Simulation summary

| Formula | Space group | System | Method | Remark | Result |
|---|---|---|---|---|---|
| t-HfO$_2$ | - | Cr substituting for Hf, 1 out of 8 | LMBJ | - | net spin magnetic moment per cell 2 μB; maximum site-projected spin moment 1.604 μB |
| Ac$_2$MnNiO$_6$ | C2/m, no. 12 | neutral antisite Ni on the Mn sublattice, 40-atom supercell | BEEF-vdW | doubtful: the moment doesn't fit the electron count, so bands are partly filled on this k-mesh | net spin magnetic moment per cell 16.74 μB; maximum site-projected spin moment 2.906 μB |
| ordered Sc$_{0.75}$In$_{0.25}$N | Cmmm, no. 65 | C substituting for N (site 3 of 4), 1 out of 16 | PBEsol | doubtful | net spin magnetic moment per cell 0.355 μB; maximum site-projected spin moment 0.138 μB |
| In$_2$S$_2$Te | I4$_1$md, no. 109 | As substituting for S, 1 out of 12 | HSE06 | doubtful | net spin magnetic moment per cell 0.500 μB; maximum site-projected spin moment 0.177 μB |
| TiSe$_2$O$_6$ | R3, no. 146 | vanadium substituting for Ti, 1 out of 4 | mTASK | - | net spin magnetic moment per cell 1 μB; maximum site-projected spin moment 1.164 μB |
| LuPO$_4$ | I4$_1$/a, no. 88 | neutral interstitial Li atom, 24-atom supercell | PBEsol | - | net spin magnetic moment per cell 1 μB; maximum site-projected spin moment 0.118 μB |
| Li$_2$PbF$_6$ | R3, no. 146 | Mn substituting for Li (site 1 of 2), 1 out of 8 | r2SCAN | - | net spin magnetic moment per cell 5.926 μB; maximum site-projected spin moment 3.899 μB |
| WAlO$_4$ | C2/m, no. 12 | P substituting for O (site 1 of 3), doped with 4.17% phosphorus | DD-RSH-CAM | - | net spin magnetic moment per cell 1 μB; maximum site-projected spin moment 0.279 μB |
| LiCaMgSiN$_3$ | C2/m, no. 12 | S substituting for N (4-fold site), 1 out of 12 | r²SCAN+rVV10 | - | net spin magnetic moment per cell 1 μB; maximum site-projected spin moment 0.067 μB |
| hollandite-type KCr$_4$O$_8$ | - | neutral O vacancy defect (site 1 of 2), 26-atom supercell | HSEsol | - | net spin magnetic moment per cell 20 μB; maximum site-projected spin moment 2.372 μB |
| In4Ga3P6As | R3m | Ge substituting for P (site 1 of 6), 1 in 18 | rVV10 | doubtful | net spin magnetic moment per cell 0.352 μB; maximum site-projected spin moment 0.029 μB |
| BaMnZnSe3 | Cmcm | S substituting for Se (6-fold site), 1 in 18 | PBEsol | not the ground state | net spin magnetic moment per cell 30 μB; maximum site-projected spin moment 4.425 μB |
| ordered Sc$_{0.25}$In$_{0.5}$Al$_{0.25}$N | P2/m, no. 10 | C substituting for N (next to 2 Al, 3 In and 1 Sc), 1 out of 16 | r2SCAN | doubtful | net spin magnetic moment per cell 0.336 μB; maximum site-projected spin moment 0.101 μB |
| LaTaN$_2$O | Pmc2$_1$, no. 26 | Si substituting for N (6-fold site), 1 out of 16 | r2SCAN | - | net spin magnetic moment per cell 1 μB; maximum site-projected spin moment 0.261 μB |
| YTl2GaI6 | R3 | neutral Y-on-Tl antisite (site 1 of 2), 30-atom cell | PBEsol | - | net spin magnetic moment per cell 2 μB; maximum site-projected spin moment 0.397 μB |
| geikielite (MgTiO$_3$) | R$\bar{3}$, no. 148 | Er substituting for Ti, 1 out of 8 | PBEsol+SOC | doubtful | net spin magnetic moment per cell 3.841 μB; maximum site-projected spin moment 2.943 μB; maximum absolute local orbital moment 2.889 μB |
| CaHfO$_3$ | Imma, no. 74 | neutral Ca vacancy defect, 30-atom supercell | PBEsol | - | net spin magnetic moment per cell 2 μB; maximum site-projected spin moment 0.372 μB |
| KMnF$_3$ | I4/mcm, no. 140 | Cr substituting for Mn, 1 out of 8 | MS-PBEl | - | net spin magnetic moment per cell 1 μB; maximum site-projected spin moment 4.581 μB |
| TaNi$_5$ | F$\bar{4}$3m, no. 216 | neutral antisite Ni on the Ta sublattice, 24-atom supercell | HSE06 | doubtful | net spin magnetic moment per cell 11.03 μB; maximum site-projected spin moment 1.313 μB |
| zinc-blende InN | - | Nb substituting for In, 1 out of 16 | MN15 | doubtful | net spin magnetic moment per cell 0.250 μB; maximum site-projected spin moment 0.016 μB |
| Zn₄CsP₂As | P4/mmm, no. 123 | neutral missing phosphorus atom, 32-site supercell | r2SCAN | doubtful | net spin magnetic moment per cell 1 μB |
| Y$_2$Sc$_4$InN$_7$ | R$\bar{3}$m, no. 166 | neutral Sc vacancy defect (site 2 of 2), 42-atom supercell | r²SCAN+D3(BJ) | doubtful: the moment doesn't fit the electron count, so bands are partly filled on this k-mesh | net spin magnetic moment per cell 1.694 μB; maximum site-projected spin moment 0.251 μB |
| BaGa | R$\bar{3}$m, no. 166 | neutral interstitial O atom, 28-atom supercell | MS0 | doubtful: the moment doesn't fit the electron count, so bands are partly filled on this k-mesh | net spin magnetic moment per cell 1 μB; maximum site-projected spin moment 0.011 μB |
| Ba2La2NiTe2O12 | R-3 | neutral La-on-Te antisite, 38-atom cell | r²SCAN+rVV10 | - | net spin magnetic moment per cell 1 μB; maximum site-projected spin moment 1.688 μB |
| ordered Rb$_{0.5}$K$_{0.5}$ScS$_2$ | P$\bar{6}$m2, no. 187 | Ca substituting for Sc, 1 out of 8 | r2SCAN | doubtful: the moment doesn't fit the electron count, so bands are partly filled on this k-mesh | net spin magnetic moment per cell 0.511 μB; maximum site-projected spin moment 0.056 μB |
| Ta2O5 | Pmmn | C substituting for O (site 3 of 3), 5% C | r²SCAN+D3(BJ)-ATM | - | net spin magnetic moment per cell 0.000 μB; maximum site-projected spin moment 0.027 μB |
| trigonal GeSb$_4$Te$_7$ | - | Re substituting for Sb (site 1 of 2), 1 out of 12 | r²SCAN+rVV10 | doubtful | net spin magnetic moment per cell 0.444 μB; maximum site-projected spin moment 0.224 μB |
| SrCuSF | P4/nmm, no. 129 | Bi substituting for S, 1 out of 8 | PBEsol | doubtful | net spin magnetic moment per cell 0.333 μB; maximum site-projected spin moment 0.052 μB |
| CaTi2O4-type MgAl$_2$O$_4$ | - | As substituting for O (next to 4 Al), 1 out of 40 | r2SCAN | - | net spin magnetic moment per cell 1 μB; maximum site-projected spin moment 0.378 μB |
| KPbIrH$_6$ | P3m1, no. 156 | Sn substituting for Ir, doped with 12.5% tin | TASK | - | net spin magnetic moment per cell 1 μB; maximum site-projected spin moment 0.212 μB |
| Ag$_2$AlBSe$_4$ | I$\bar{4}$, no. 82 | Br substituting for Se, 1 out of 16 | r²SCAN+D4 | - | net spin magnetic moment per cell 1 μB; maximum site-projected spin moment 0.262 μB |
| SiO$_2$ | P6$_3$22, no. 182 | Be substituting for Si, 1 out of 12 | r²SCAN+rVV10 | - | net spin magnetic moment per cell 2 μB |